{"compound": "wurtzite Al0.67Sc0.33N doped with Mg on 18.8% of cation sites and charge-compensated by vacancies on 6.25% of the N sites", "system": "stress-free, one quasi-random Al23Sc16Mg9N45 cell, single domain", "method": "r2SCAN+rVV10", "clamped-ion piezoelectric constant e33 [C/m²]": -0.25, "internal-strain part of the piezoelectric constant e33 [C/m²]": 3.15, "clamped-ion elastic constant C33 [GPa]": 300}